At the rVV10 level, a sheet of HfSSe in C2/m (2 layers) shows a hole eff. mass (directional harmonic avg.) of 0.197 m₀.

According to DFT (PBEsol), orthorhombic CrMg2N4Sr in No. 31 has a hole eff. mass (directional harmonic avg.) of 1.840 m₀, a G_VRH of 41.37 GPa, a Young's modulus E in the Hill approximation of 110.1 GPa, a Poisson's ratio (Hill) of 0.331 and an aggregate compressional wave velocity V_P of 6.613 km/s.

As measured, AlSb (F-43m) has a hole mass of 0.4 m_e. At the DFT (PBEsol) level, tetragonal AlSb in No. 136 shows a hole eff. mass (directional harmonic avg.) of 0.317 m₀.

At the DFT (r2SCAN) level, tetragonal ordered Cd0.8Hg0.2Te in No. 119 shows a hole eff. mass (directional harmonic avg.) of 0.162 m₀.

At the DFT-LDA level, MgPb2SSe2 in Imm2 shows a hole eff. mass (directional harmonic avg.) of 0.213 m₀.

According to N12, monoclinic AgBiCuK4Sb in No. 8 has a hole eff. mass (directional harmonic avg.) of 1.254 m₀ and a ΔE_mix vs. Amm2 K4Cu2SbBi and Amm2 K4Ag2SbBi of 1.587 meV atom⁻¹.

At the r²SCAN+D3(BJ) level, an isolated sheet of monoclinic ordered W0.5Mo0.5S0.5Se1.5 in No. 11 (4-layer) shows a hole eff. mass (directional harmonic avg.) of 0.852 m₀.

At the DFT (PBEsol) level, orthorhombic ordered Ga0.4Al0.6P0.6Sb0.4 in No. 44 shows a hole eff. mass (directional harmonic avg.) of 0.332 m₀, a G_VRH of 39.20 GPa, a Young's modulus E in the Hill approximation of 98.96 GPa, a Poisson's ratio (Hill) of 0.262 and an empirically estimated Vickers hardness of 5.919 GPa.

At the r²SCAN+D3(BJ) level, an isolated sheet of tetragonal HgI2 in No. 141 (2-layer) shows a hole eff. mass (directional harmonic avg.) of 0.875 m₀.

According to hybrid DFT (HSE06), tetragonal HNSr in No. 107 (remark: doubtful) has a hole eff. mass (directional harmonic avg.) of 0.844 m₀.

At the AM05+U level, BeZn3Se2S2 in Cmm2 shows a hole eff. mass (directional harmonic avg.) of 0.430 m₀, a G_VRH of 38.40 GPa, a Young's modulus E in the Hill approximation of 98.00 GPa, an ω_max(Γ) of the simulation cell of 487.9 cm⁻¹, a ΔE_mix vs. P-43m BeZn3Se4 and P-43m BeZn3S4 of 12.00 meV atom⁻¹ and a Poisson's ratio (Hill) of 0.276.

According to HLE16, HgMg2CdTe4 in Cm has a hole eff. mass (directional harmonic avg.) of 0.342 m₀.

According to r²SCAN-L, an isolated sheet of trigonal AlGeTe3 in No. 162 (2-layer) has a hole eff. mass (directional harmonic avg.) of 0.258 m₀.

At the MS-PBEl level, orthorhombic AgAsCs2 in No. 63 shows a hole eff. mass (directional harmonic avg.) of 1.376 m₀.

According to rev-vdW-DF2, triclinic ordered MoOBr1.5Cl2.5 in No. 1 (remark: doubtful) has a hole eff. mass (directional harmonic avg.) of 1.633 m₀.

At the DFT (PBEsol) level, orthorhombic Al5As5InSb in No. 25 shows a hole eff. mass (directional harmonic avg.) of 0.360 m₀.